α-cristobalite SiO₂(101) slab bearing 4.9 single silanols (≡Si-OH) per square nanometer of surface, band of the Zr-Cl stretch of Cl bonded to Zr (one mode per cell) at the reacting site after the step Hf-O-H* + ZrCl4 → Hf-O-ZrCl3* + HCl (earlier: HfCl4 binds at O-H and loses Cl as HCl, then H2O replaces the grafted group's Cl with OH, releasing HCl (three times)), computational cell 1.6 nm² in area by rev-vdW-DF2 (remark: such values missed their lab check in r2SCAN+rVV10; the product may have lower forms; less sure, as it couples to atoms that were held) → harmonic wavenumber 300 cm-1